Simulation summary

## Hf2AlN3 [Immm]
RPA@r²SCAN results
formation energy per atom: -1.5 eV atom⁻¹